r2SCAN on HSE06 geometries run on baddeleyite-type HfO2, Hf-site Mo (Mo_Hf), charge -3, spin 1/2, about C1 symmetry, nucleus: Hf with 7 O at 1.99 to 2.41 Å and 1 Mo at 2.74 Å, 2.74 Å from the atom with the most spin (remark: hardly checked against measurements for such a metal; this charge is never the stable one; the isotropic part lacks core polarization) finished: isotropic ¹⁷⁷Hf hyperfine coupling a = -20.3 MHz, axial ¹⁷⁷Hf hyperfine coupling b (A∥ = a + 2b) = -0.70 MHz